Compound & Symmetry & System & Theory & Remark & Result & observed \\
\hline
a-Si$_4$O$_5$N$_2$ & - & reaction Si-O + HBr → Si-Br + H-O of one molecule with one Si-O bond, in the product formed at one typical bond 1.61 Å long, which had 3 O and 1 N around the attacked silicon and 2 Si around the outgoing oxygen at 149° to the bond & r2SCAN+rVV10 & a learned potential made the glass; the attacked bond doesn't fully break & Si(attacked)–O(leaving) distance 1.80 Å; separation between the Si under attack and the incoming molecule's Br 2.54 Å; Br–H distance (Br from the molecule, H the transferred atom) 3.70 Å; O(leaving)–H(transferred) distance 1.01 Å & - \\
AlF_ads + H_ads → Al_ads + HF_ads on the (100) surface of rhodium & - & - & optB88-vdW//rev-vdW-DF2 & this method puts whole depositions too far uphill & reaction energy with each species adsorbed separately 2.13 eV & - \\
bare rutile SnO$_2$(110) & - & ordered monolayer of the sulfonic acid C8H18O3S (R-SO3H → RSO3* + H*, R = octyl, H* on a surface anion), 2.33 molecules/nm², 1 per cell & rev-vdW-DF2 & this kind of calculation missed its lab check; sensitive to the slab's thickness & z$_{max}$(molecules) − z$_{max}$(uncoated surface), excluding H atoms 6.2 Å & - \\
α-cristobalite SiO2(101) with 4.9 single silanols per nm² & - & band of the Si-O stretch of O bonded to Si and Zn (mixed with the Zn-O stretch of O bonded to Si and Zn; one mode per cell) at the reacting site before the step Zn-O-H* + HfCl4 → Zn-O-HfCl3* + HCl (earlier: ZnMe2 binds at O-H and loses Me as CH4, then H2O replaces the grafted group's Me with OH, releasing CH4), 1.6 nm² cell & GGA-PBEsol & - & average bond length for the stretching mode 1.596 Å & - \\
2H-AlN & - & Ga–Y defect pair (Ga$_{Al}$–Y$_{Al}$), charge 0, atom: N with 2 Al at 1.86 Å, 1 Ga at 1.93 Å and 1 Y at 2.19 Å, 1.9 Å from the defect & r²SCAN & - & net Bader charge on N in the ground state -2.10 e; defect-induced change in the Bader charge on nitrogen 0.31 e & - \\
N$_5$Ta$_4$ & I4/m & Ca substitutional on Ta & r²SCAN & - & Bader charge on Ca 1.34 e; magnetic moment on the Ca atom 0 μB; relaxation volume 6.2 Å3; closest Ca-N contact 2.22 Å & - \\
HfO$_4$Zr & Pc & Ga–Ga defect pair (Ga$_{Hf}$–Ga$_{Hf}$), polar orthorhombic phase, Hf and Zr in alternate (001) planes, charge -1, spin 1/2, about C1 symmetry, nucleus: O with 1 Ga at 1.90 Å and 1 Zr at 2.19 Å, with the most spin & r2SCAN on HSE06 geometries & this charge is never the stable one & eQV_zz/h at the ¹⁷O nucleus -10.2 MHz; N↑ − N↓ in the atom's Voronoi cell 0.659 electrons & - \\
gaseous Ta(NtBu)(NEt2)2 & - & name: (tert-butylimido)bis(diethylamido)tantalum & G0W0@ωB97X-D3(BJ)//ωB97X-D3(BJ) & not checked against measurements & binding energy of occupied level 19, counted from the highest, with levels of like energy grouped 14.8 eV; binding energy of occupied level 20, counted from the highest, with levels of like energy grouped 15.6 eV; binding energy of occupied level 21, counted from the highest, with levels of like energy grouped 16.0 eV; binding energy of occupied level 22, counted from the highest, with levels of like energy grouped 16.5 eV; binding energy of occupied level 23, counted from the highest, with levels of like energy grouped 17.0 eV; binding energy of occupied level 24, counted from the highest, with levels of like energy grouped 18.9 eV & - \\
wurtzite BeO & P6$_3$mc & Pt substitutional on Be & r²SCAN & this charge state isn't settled & r$_{min}$(Pt–O), charge state q = +2 1.95 Å; off-center displacement of Pt (charge state +2) 0.22 Å; r$_{min}$(Pt–O), charge state q = 0 2.03 Å; off-center displacement of Pt (charge state 0) 0.19 Å & - \\
Ni(243) surface & Fm$\bar{3}$m & off-cut from (111), not reconstructed & GGA-PBEsol & not checked against measurements & electron work function 4.85 eV & Ni (Fm-3m): work function = 4.96 eV (average value) \\
a-Al$_2$O$_3$ with OH coverage of 7.2 nm⁻² & - & N atom (bonded to 2 H and C, and to Al of the surface; donating an H bond to O) of intact adsorbed (3-aminopropyl)triethoxysilane, coverage 0.45 × 10¹⁴ cm⁻² & r2SCAN ΔSCF on r2SCAN+rVV10 geometries & its lab check passed, but had no case like this; one small patch, and a learned potential made the glass; the surface is metastable, as it has a lower form & N 1s core ionization energy (relative to the vacuum level of the surface with no adsorbate, calibrated using one experimental peak) 405.23 eV & - \\
AlGaSb$_2$ & P$\bar{4}$m2 & Rh substitutional on Al, ordered phase of the alloy & r2SCAN+rVV10 & - & Bader charge on Rh for defect charge state q = +1 -0.43 e & - \\
amorphous In-Ga-Zn-O (In:Ga:Zn = 2:3:1) & - & O atom (neighbours Ga at 1.96 Å (which has 5 O), Zn at 2.06 Å (5 O), In at 2.11 Å (5 O), In at 2.32 Å (5 O); 2.42 Å from the defect) at an O vacancy (charge +2; the missing O was bonded to 2 In, 1 Ga and 1 Zn; nearest metals In at 2.1 Å, Ga at 2.2 Å, In at 2.3 Å, Zn at 2.6 Å and In at 3.2 Å) & r²SCAN & not checked against measurements; a learned potential made the glass; without the cell's charged background, about 0.2 eV higher per unit of positive charge; with the core hole its sign may differ & O 1s binding energy shift without final-state effects, relative to the O average in the defect-free film 0.87 eV; defect-induced initial-state shift in the O 1s binding energy of the same atom 0.70 eV & - \\
reaction Hf(NH2)CpCl2* → Hf(HCl)Cp(NH)Cl* on Hf/N-terminated HfN(100) & - & - & r2SCAN+rVV10//rev-vdW-DF2 & this method puts whole depositions too far uphill & reaction energy with each species adsorbed separately 2.60 eV & - \\
the gas-phase protolysis Mo(CH2CHCH2)4 + HCl → Mo(CH2CHCH2)3Cl + CH3CHCH2 & - & - & transition-state theory with Eckart tunneling on PW6B95-D3(BJ)//ωB97X-D3(BJ) & the same calculation in ωB97M-V missed its lab check on rates & log10(k$_∞$/cm³ molecule⁻¹ s⁻¹) at 100 °C -23.7; log10(k$_∞$/cm³ molecule⁻¹ s⁻¹) at 200 °C -21.4; log10(k$_∞$/cm³ molecule⁻¹ s⁻¹) at 300 °C -19.9; log10(k$_∞$/cm³ molecule⁻¹ s⁻¹) at 400 °C -18.8 & - \\
bond scission in Al(C$_2$H$_5$)$_3$* to give Al(C$_2$H$_5$)$_2$* and C$_2$H$_5$* on Al-terminated Al$_3$Ta(110) with a pre-existing Cl adlayer of 7.2 atoms per nm² & - & cell cross-section 1.4 nm^2 & harmonic transition-state theory on r2SCAN+rVV10//rev-vdW-DF2 & the same calculation in rev-vdW-DF2 missed its lab check on clean surfaces' barriers; the barrier may be far too high, as the path may not begin at the reactant's lowest pose; the surface itself rearranges; counts from the reactant's rearranged layer; the top may be too high, as its layer is in a higher form than the reactant's; may include a further rebuilding of the surface; any barrier to entering the layer is left out; may be too fast, as any rise to the separated fragments isn't counted & decadic logarithm of the reactive sticking coefficient at 300 °C in the absence of blocking by the layer -5.9 & - \\
Sb at the (10$\bar{1}$1)[1$\bar{2}$10] symmetric tilt grain boundary of hcp Ru & - & areal solute density 1/0.66 nm⁻² & RPBE & only its sign in r2SCAN was checked against measurements & Rice-Wang change in work of separation per solute atom, solute left in its as-cleaved position (negative if embrittling) -2.48 eV & - \\
amorphous In-Ga-Zn-O (In:Ga:Zn = 10:1:1) & - & In atom (bonded to 5 O; 3.06 Å from the defect) at an O vacancy (charge +2; the missing O was bonded to 4 In; nearest metals In at 2.3 Å, In at 2.5 Å, In at 2.5 Å, In at 3.1 Å and In at 3.6 Å) & LAK on r2SCAN geometries & such values missed their lab check, which had only other elements; a learned potential made the glass & indium-115 quadrupolar coupling C_Q -330 MHz & - \\
dissociation of adsorbed HCOOH into adsorbed CHOH and O on the Ir(111) surface precovered with 1.9 MeCp ligands per nm² & - & cell cross-section 1.61 nm^2 & rev-vdW-DF2 & this method missed its lab check on clean surfaces' barriers; the clean surface's cell may differ in width & E$_{TS}$(covered) − E$_{TS}$(clean), both relative to the gas phase -0.05 eV & - \\
Hg substituting for Al at the Σ9 (221)[1-10] symmetric tilt grain boundary in fcc Al & - & one Hg atom per 0.48 nm² of boundary, pulled along its normal at 0 K with the lateral lattice held, 80-site bicrystal 5.6 Å across at its narrowest with boundaries 14 Å apart & r²SCAN & not checked against measurements & last normal stress before it first gives way 7.4 GPa & - \\
gaseous Pt(vtms)(CO)2 & - & name: dicarbonyl(vinyltrimethylsilane)platinum & binary-encounter-Bethe (BEB) theory on G0W0 levels//ωB97X-D3(BJ) & not checked against measurements & total electron-impact ionization cross section Q$_{ion}$(70 eV) 31.5 Å²; total electron-impact ionization cross section Q$_{ion}$(100 eV) 30.7 Å²; total electron-impact ionization cross section Q$_{ion}$(200 eV) 24.5 Å²; total electron-impact ionization cross section Q$_{ion}$(500 eV) 14.5 Å²; total electron-impact ionization cross section Q$_{ion}$(1000 eV) 8.80 Å² & - \\
HF$_2$⁻ attack on a ScCl$_2$(H$_2$O)-OSc(OH)$_2$(H$_2$O) cluster representing Sc$_2$O$_3$ with Sc–O bond rupture in aqueous medium & - & microsolvated by 3 extra waters, 1 mol/L etchant, metal binds the entering ligand first & ωB97M-V/C-PCM//B3LYP-D4 & this method missed its lab check; includes the metal's uptake of water; the metal may hold too few waters; forms with a further bridge, which can be much lower, were left out & ΔG(separated reactants → reactant complex) at 25 °C -144.8 kJ/mol; Gibbs free energy change at 25 °C from the separated reactants to transition state 1 (Sc-F bond-forming step) -120.7 kJ/mol; G$_{rel}$ of the 1st intermediate (intact bond, new metal-bound group other than H2O, T = 25 °C, referenced to separated reactants) -194.3 kJ/mol; ΔG$_{TS2}$ relative to the free reactants (Sc-F bond forming, T = 25 °C) -152.4 kJ/mol; Gibbs free energy change at 25 °C from the separated reactants to the second intermediate, with the bond intact and a new non-water ligand on the metal center -219.5 kJ/mol; ΔG(TS3, 2 H transfers) vs. separated reactants at 25 °C -169.1 kJ/mol & - \\
cubic diamond (C) & - & Sn–C defect pair (Sn$_{C}$–C$_{i}$), most stable configuration of each charge state & HSE06 & depends on the cell's size & lowest principal elastic dipole moment at charge +1 and E$_F$ = E$_v$ (positive sign: defect expands the lattice) 55.2 eV; middle of the three eigenvalues of the elastic dipole P, charge state q = +1, Fermi level pinned at the VBM, P > 0 for expansion 65.8 eV; largest principal value of the elastic dipole tensor in charge state +1 with the Fermi level at the VBM (positive for lattice expansion) 108.5 eV & - \\
Ni(tmeda)Cl$_2$* + Al(CH$_3$)$_2$* → Ni(tmeda)Cl* + Al(CH$_3$)$_2$Cl* on NiAl(100) (Al-terminated) & - & tmeda: tetramethylethylenediamine & harmonic transition-state theory on r2SCAN+rVV10//rev-vdW-DF2 & the same calculation in rev-vdW-DF2 missed its lab check on barriers; the barrier may be far too high, as the path may not begin at the reactant's lowest pose; only an estimate, as no saddle converged & log10 k$_{fwd}$ (s⁻¹ per site, unit coverages) at 200 °C 2.2; log10 k$_{fwd}$ (s⁻¹ per site, unit coverages) at 300 °C 4.1; log10 k$_{fwd}$ (s⁻¹ per site, unit coverages) at 400 °C 5.5; log10 of the reverse rate coefficient in s⁻¹ per surface site at 300 °C, for unit coverages of the reacting species 3.9 & - \\